We ran hybrid DFT (HSE06) on the N-N pair (N(O)–N(O)) in cubic scandia (Ia-3) (ground-state structure at each charge state q) (remark: the supercell may bias an open shell's anisotropy; not checked against measurements) and found that its thermodynamic transition level ε(+2/+1) relative to the valence band maximum at a hydrostatic volumetric strain of -1.5% is 2.692 eV, its thermodynamic transition level ε(+2/+1) relative to the valence band maximum at a hydrostatic volumetric strain of +1.5% is 2.813 eV, its (+2/+1) transition level above the valence band maximum under -2% biaxial (001) in-plane strain, for the lowest-energy orientation is 2.507 eV, its (+2/+1) transition level above the valence band maximum under +2% biaxial (001) in-plane strain, for the lowest-energy orientation is 2.720 eV, its thermodynamic transition level (+2/+1) relative to the valence band maximum, uniaxial stress along [110] giving -1% strain, energetically preferred orientation is 2.706 eV and its thermodynamic transition level (+2/+1) relative to the valence band maximum, uniaxial stress along [110] giving +1% strain, energetically preferred orientation is 2.745 eV. We ran TASK on r2SCAN geometries on substitutionally Al-doped w-CdSe (P6_3mc), Al on 6.25% of the Cd sites, 1.1×10²¹ cm⁻³ (periodic dopant array, charge state q = 0, cell fixed to the undoped r2SCAN+rVV10 lattice, no SOC) (remark: not checked against measurements) and found that its ratio of doped to pristine band group velocity at the Fermi level, with supercell folding corrected for is 1, its spectral weight of the band crossing E_F after unfolding is 94 %, its Al character of the band at the Fermi surface is 2.9 % and its replaced-atom character of the undoped band at the Fermi surface is 3.3 %. We ran RPBE at r2SCAN's lattice on F on N's site next to Li on Ga's site in wurtzite GaN (P63mc) (charge 0, Cs symmetry, local vibrational mode: the 3rd highest of 6, mostly of atoms other than the defect's Li and F, in a phonon gap) (remark: its lab check passed, but had no case like this) and found that its harmonic vibrational frequency (72-site supercell, single k-point) is 505 cm-1. We ran rev-vdW-DF2 on an ordered monolayer of C6H6O (R-OH → RO* + H*, R = phenyl, H* on a surface anion) on bare wurtzite ZnO(10-10) (packing density 3.98 molecules/nm², 2 per supercell) (remark: this kind of calculation missed its lab check; such tilts were far too large) and found that its average tail tilt angle from the surface normal is 47 degrees. When the conversion of [MoO3(OH)]⁻ and C7H6O3 into [MoO2(C7H4O3)(OH)(H2O)]⁻ in water (ligand, in any protonation state: salicylate) is calculated with PBE0-D3(BJ)/SMD//B3LYP-D4 with 12 explicit outer waters (remark: not checked against measurements, and ωB97M-V/SMD's mean absolute error on binding constants is 2.5 log units), the log10 equilibrium constant (25 °C) is -4.0. We ran r2SCAN on HSE06 geometries on a Pt-on-Hf substitution in ordered Hf0.5Zr0.5O2 (Pc) (polar orthorhombic phase, Hf and Zr in alternate (001) planes, charge +1, spin 1/2, about C1 symmetry, nucleus: Zr with 7 O at 2.01 to 2.38 Å, 2.38 Å from the atom with the most spin) (remark: hardly checked against measurements for such a metal; the isotropic part is numerically unsure by about 3 MHz; the isotropic part lacks core polarization; in a test radical the isotropic part was over 25% off the all-electron value) and found that its isotropic component of the ⁹¹Zr hyperfine tensor is 4.42 MHz. When a 4-atom rhenium nucleus on the clean GaAs(110) surface (most stable three-dimensional or standing geometry) is calculated with r2SCAN+rVV10 (remark: may include a change of the surface itself; an atom lies within the surface), the minimum Re–Re distance within the cluster is 2.33 Å, the shortest interatomic distance to As in the surface is 2.54 Å, the Bader charge transfer from the cluster to the support (positive when the cluster loses electrons) is 0.59 e, the μ_spin(cluster), Hirshfeld is 1.8 μ_B and the energy to detach the cluster from the support with its shape held frozen (positive if bound) is 9.01 eV. When gaseous W(CO)5(thf) (name: pentacarbonyl(tetrahydrofuran)tungsten) is calculated with ωB97M-V without VV10//ωB97X-D3(BJ), the molecular dipole moment is 7.74 D. When P vacancy at the In-type core of a perfect 60-degree dislocation in indium phosphide (F-43m) (Burgers vector 1/2⟨110⟩, line along ⟨110⟩, glide plane (111), core structure: glide set, with a 5/7 ring and a single period, one defect per 16.7 Å of line) is calculated with HSE06 on r2SCAN geometries (remark: not checked against measurements; includes the potential of a charged line, which depends on the cell), the ε(+1/-1) − E_VBM,bulk at the core is 0.69 eV. When the reaction Co(tmeda)Cl* + Al(C2H5)3Cl* → Co(tmeda)(C2H5)Cl* + Al(C2H5)2Cl* on Al/Co-terminated CoAl(110) (tmeda: tetramethylethylenediamine) is calculated with optB88-vdW//rev-vdW-DF2 (remark: this method puts whole depositions too far uphill; the program warned about an electronic state), the Δ_rE for separately adsorbed species is 0.28 eV. We ran DFT (r2SCAN) on the N-P pair (N(i)–P(Si)) in 4H-silicon carbide (P63mc) (4H polytype, charge +1, C1 symmetry, atom: the defect's P, with 4 C as neighbours) and found that its highest single-atom vibrational wavenumber with all other atoms frozen is 593 cm-1, its second-highest vibrational wavenumber from the single-atom partial Hessian (all other atoms frozen) is 525 cm-1 and its lowest principal Einstein frequency of the atom with the rest of the lattice held fixed is 512 cm-1. We ran r2SCAN+rVV10 on a gain peak (mostly the umbrella of CH3 bonded to C) in the infrared difference spectrum (after less before, reacting groups only, field normal to the surface, 20 cm-1 line width) of the step O-H* + Hf(OiPr)4 → O-Hf(OiPr)3* + iPrOH on SiO2(101) (α-cristobalite, 4.9 single silanols/nm²) (computational cell 1.6 nm² in area) (remark: such values missed their lab check in r2SCAN+rVV10; the product may have lower forms) and found that its harmonic vibrational wavenumber ν̃ is 1382 cm-1. When a bilayer of HfSSe (S-Hf-Se from the bottom) on HfS2 in AbC CaB stacking (sites lettered from the bottom, anions in capitals, strained to a common lattice) is calculated with rev-vdW-DF2 (remark: not checked against measurements; sensitive to the choice of valence shells), the stacking energy relative to AbC AbC is 74.51 meV per unit cell and the interlayer distance between facing atomic planes is 3.489 Å. When gaseous Se(OEt)2 (name: diethoxoselenium) is calculated with G0W0@ωB97X-D3(BJ)//ωB97X-D3(BJ) (remark: not checked against measurements), the binding energy of the occupied level numbered 13 from the HOMO, degenerate sets counted once is 20.5 eV, the binding energy of the occupied level numbered 14 from the HOMO, degenerate sets counted once is 21.7 eV, the binding energy of the occupied level numbered 15 from the HOMO, degenerate sets counted once is 24.2 eV, the binding energy of the occupied level numbered 16 from the HOMO, degenerate sets counted once is 24.6 eV, the binding energy of the occupied level numbered 17 from the HOMO, degenerate sets counted once is 30.8 eV and the binding energy of the occupied level numbered 18 from the HOMO, degenerate sets counted once is 31.7 eV. We ran HSE06 on r2SCAN geometries on a Ga atom (bonded to 4 O; 3.74 Å from the defect) at an O vacancy with one H 3.6 Å away (charge -1; as H on metal; the missing O was bonded to 3 In and 1 Ga; the metals nearest to the vacant site are Ga at 1.3 Å, In at 1.7 Å, In at 2.6 Å, In at 2.6 Å and In at 3.7 Å) in amorphous InGaO_x (In/Ga = 3/1) (remark: such values missed their lab check; a learned potential made the glass; metals trap two of the electrons, and in HSE06 such forms are almost never as stable as charge +1) and found that its ⁷¹Ga C_Q is 22.1 MHz. We ran ωB97X-D3(BJ) on the reactant complex of the gas-phase ligand exchange Ti(N(CH3)2)2Cl2 + BH3 → TiH(N(CH3)2)2Cl + BH2Cl (singlet) and found that its S_rel (298 K, 1 bar, separated reactants as zero) is -137.5 J/(mol K) and its q_Hirshfeld (first reactant fragment) is 0.29 e. When TS2 of the aqueous Sc(OH)2(H2O)-NHSc(OH)2(H2O) + HF + H3O⁺ reaction (Sc–N cleavage, cluster model of ScN) (3 further explicit waters, etchant at 1 mol/L, its parts already together, a path on which the metal first binds the new group; at this point: Sc-N breaks and H transfer) is calculated with ωB97M-V/SMD//B3LYP-D4, the Wiberg bond index of the Sc–N bond to the leaving group is 0.15, the intrinsic atomic orbital (IAO) charge on the Sc center is 1.44 e and the intrinsic atomic orbital (IAO) charge of the departing nitrogen is -0.96 e. When the aqueous cleavage of the Hf-O bond of Hf(OH)3-OHf(OH)3 (a cluster model of HfO2) by H3PO4 (6 further explicit waters, etchant at 1 mol/L, a path on which the metal first binds the new group) is calculated with ωB97M-V/SMD//B3LYP-D4 (remark: this method missed its lab check; a lower path may exist; rough, as its top isn't a saddle; the metal has fewer neighbors than in many solids, so may react far more easily than its film; the metal may hold too few waters; ωB97M-V's barriers on metals are below measured ones; forms with a further bridge, which can be much lower, were left out), the gas-phase electronic term ΔE‡_gas of the Gibbs energy of activation at 25 °C is 13.3 kJ/mol, the implicit solvation contribution to the free energy barrier at 25 °C is 39.6 kJ/mol, the vibrational zero-point term in the activation Gibbs energy at T = 25 °C is -1.9 kJ/mol, the thermal enthalpy correction to ΔG‡ (excluding ZPE) at 25 °C is -1.2 kJ/mol and the −TΔ‡S (25 °C) is 2.3 kJ/mol. We ran PBEsol ΔSCF on r2SCAN geometries on the Y-Sr pair (Y(La)–Sr(La)) in hexagonal lanthana (charge -1, atom: Y with 7 O at 2.22 to 2.76 Å, part of the defect) (remark: such values missed their lab check, which had only other elements) and found that its Y 3d core-level binding energy shift relative to substitutional Y on the La site in charge state 0 is -0.16 eV. When a hydroxyl's O at interstitial H (charge -1; with two electrons trapped on metals) in amorphous multicomponent oxide with In, Ga and Zn cations in a mole ratio of 4:1:1 is calculated with LAK on r2SCAN geometries (remark: such values missed their lab check; a learned potential made the glass; some sites may ionize in a larger cell; some sites aren't minima in HSE06; most sites include a lasting rearrangement of the glass; most sites are probably less stable than at charge +1), the size of the quadrupole coupling C_Q of ¹⁷O, mean over the 7 sites where it's bonded to 3 In is 5.85 MHz. When the band of the Ge-S stretch of S bonded to Ge and Hf (mixed with the Hf-S stretch of S bonded to Ge and Hf; one mode per cell) at the reacting site after the step S-H* + HfCl4 → S-HfCl3* + HCl on Ge(100)-(2×1) with coadsorbed SH and H (one pair per dimer, all SH along one edge of the dimer row) (computational cell 1.3 nm² in area) is calculated with r2SCAN+rVV10 (remark: the product may have lower forms), the avg. bond length (stretching bonds) is 2.241 Å, the bond-parallel Cartesian force constant k_∥ between the two bonded atoms is 9.6 eV/Å² and the contrib. of named motion to band is 56 %. When the gas-phase abstraction Mo(PhEt)2 + OH → Mo(cyclo[C(CH2CH2)CHCHCHCHCH])(PhEt) + H2O (PhEt: ethylbenzene) is calculated with r2SCAN-D4 on a saddle from the learned potential OrbMol-v2 (remark: not checked against measurements; DFT didn't confirm this saddle), the electronic energy of the doublet transition state relative to the separated reactants is -53.4 kJ/mol. We ran r2SCAN+rVV10 on rev-vdW-DF2 geometries on an ordered monolayer of the carboxylic acid C13H23F3O2 (R-COOH → RCOO* + ½ H2, R = 12,12,12-trifluorododecyl) on bare (110)-oriented tantalum surface (packing density 3.26 molecules/nm², 1 per supercell) (remark: not checked against measurements; a carboxylate has bent over, and binds through its carbon too) and found that its monolayer formation energy per molecule from the uncoated substrate and the vapor (negative values favorable) is -5.13 eV. We ran r2SCAN+rVV10 on a gain peak (mostly the antisymmetric C-H stretch of CH3 bonded to N) in the infrared difference spectrum (after less before, reacting groups only, field normal to the surface, 20 cm-1 line width) of the step SiMe3(NMe2) → SiMe3* + NMe2* on adsorbate-free InAs(110) (computational cell 1.6 nm² in area) (remark: the product may have lower forms) and found that its harmonic vibrational wavenumber ν̃ is 3035 cm-1.